First-principles data

[GGA-PBEsol] Nb4CN3 (Pm-3m): electronic density of states near the Fermi level (within about 0.2 eV) = 0.499 states/eV per atom
[LDA] CrFePd6 (I4mm) (remark: doubtful: the run may have ended in a false, metastable or unconverged electronic or spin state): electronic density of states near the Fermi level (within about 0.2 eV) = 1.756 states/eV per atom, spin polarization near EF = 23.18 %, highest spin moment of any atom = 2.428 μB
[PBE+SOC] Nb3TaCN3 (Pmm2): electronic density of states near the Fermi level (within about 0.2 eV) = 0.481 states/eV per atom
[r2SCAN+D3(BJ)] SiC (P63/mmc): electronic density of states near the Fermi level (within about 0.2 eV) = 0.084 states/eV per atom
[r²SCAN] MoOS (P4/nmm): electronic density of states near the Fermi level (within about 0.2 eV) = 0.540 states/eV per atom
[WC] Cu (Fm-3m): electronic density of states near the Fermi level (within about 0.2 eV) = 0.305 states/eV per atom, mean Fermi velocity ⟨vF⟩ = 10.87 10⁵ m/s
[GGA-PBE] FeCoPdRu (Pmmm): electronic density of states near the Fermi level (within about 0.2 eV) = 1.247 states/eV per atom, mean Fermi velocity ⟨vF⟩ = 2.973 10⁵ m/s, spin polarization near EF = 11.86 %, highest spin moment of any atom = 2.507 μB
[LDA] AuBiTe2 (P3m1): electronic density of states near the Fermi level (within about 0.2 eV) = 0.231 states/eV per atom, mean Fermi velocity ⟨vF⟩ = 4.382 10⁵ m/s
[r²SCAN] TiWAl6 (P4/mmm): electronic density of states near the Fermi level (within about 0.2 eV) = 0.257 states/eV per atom
[GGA-PBE] HfZr3C2N2 (Pmm2): electronic density of states near the Fermi level (within about 0.2 eV) = 0.195 states/eV per atom
[rev-vdW-DF2] Pt2GaBi (Pmmn): electronic density of states near the Fermi level (within about 0.2 eV) = 0.435 states/eV per atom
[rev-vdW-DF2] zirconium trichloride (P6_3/mcm), -2.4% (10-10) biaxial strain (remark: doubtful: the average over energy may be far from the value at the Fermi level itself, and can even change the other way): electronic density of states near the Fermi level (within about 0.2 eV) = 0.366 states/eV per atom
[AM05] CoNi3Ge2Si2 (Pm), +6.75% [001]/[010] shear strain: electronic density of states near the Fermi level (within about 0.2 eV) = 0.303 states/eV per atom
[RPBE] La2CdGe (Amm2), using the La2CdSi cell parameters: electronic density of states near the Fermi level (within about 0.2 eV) = 1.131 states/eV per atom, mean Fermi velocity ⟨vF⟩ = 1.979 10⁵ m/s
[GGA-PBE] NiAu (C2/m), -3% biaxial (100) strain at constant perpendicular cell length: electronic density of states near the Fermi level (within about 0.2 eV) = 1.158 states/eV per atom, spin polarization near EF = -62.07 %, highest spin moment of any atom = 0.435 μB, energy relative to the unstrained structure = 37.38 meV/atom, average in-plane normal stress (+ tensile, − compressive) = -15.33 GPa
[GGA-PBE] Co2Ni2GeSi3 (Pm), +2.4% biaxial (001) strain at constant perpendicular cell length: electronic density of states near the Fermi level (within about 0.2 eV) = 0.399 states/eV per atom, energy relative to the unstrained structure = 16.57 meV/atom, average in-plane normal stress (+ tensile, − compressive) = 8.584 GPa
[LDA] WMoO2S2 (P-6m2), +2% (0001) biaxial strain: electronic density of states near the Fermi level (within about 0.2 eV) = 0.136 states/eV per atom
[r2SCAN+rVV10] Zr2S2SeTe (P3m1): electronic density of states near the Fermi level (within about 0.2 eV) = 0.161 states/eV per atom
[GGA-PBE] Ti2VCN2 (P-3m1) (remark: doubtful): electronic density of states near the Fermi level (within about 0.2 eV) = 0.463 states/eV per atom, Drude plasma energy ħω_p averaged over directions = 4.709 eV, unscreened plasma energy in the basal plane = 4.705 eV, Drude plasma energy ħω_p along the c axis = 4.716 eV, direction-averaged ρλ = 10.05 10⁻¹⁶ Ω m², product of resistivity and electron mean free path in the ab plane = 9.528 10⁻¹⁶ Ω m²
[GGA-PBEsol] CuGaOSe (P3m1): electronic density of states near the Fermi level (within about 0.2 eV) = 0.400 states/eV per atom
[r²SCAN] Ti2NbN2 (R3m): electronic density of states near the Fermi level (within about 0.2 eV) = 0.390 states/eV per atom
[LDA] TaNbC2 (R-3m): electronic density of states near the Fermi level (within about 0.2 eV) = 0.363 states/eV per atom
[LDA] HfWN2 (P-6m2): electronic density of states near the Fermi level (within about 0.2 eV) = 0.240 states/eV per atom, mean Fermi velocity ⟨vF⟩ = 2.868 10⁵ m/s
[GGA-PBE] Ni3Cu3Sn2 (Pmm2): electronic density of states near the Fermi level (within about 0.2 eV) = 0.547 states/eV per atom